{"formula": "In2Ga2PAs3", "sg": "P3m1, no. 156", "case": "+2.4% strain applied along the [0001] axis", "xc": "CAM-B3LYP", "calculated lowest direct bandgap [eV]": 2.543, "strain energy per atom [meV/atom]": 6.364, "longitudinal stress in uniaxial tension (+) or compression (−) [GPa]": 3.405}
{"formula": "Zn4As2IBr", "sg": "I-4, no. 82", "case": "under biaxial strain of +1.6% in the (100) plane", "xc": "hybrid DFT (HSE06)", "calculated lowest direct bandgap [eV]": 2.128}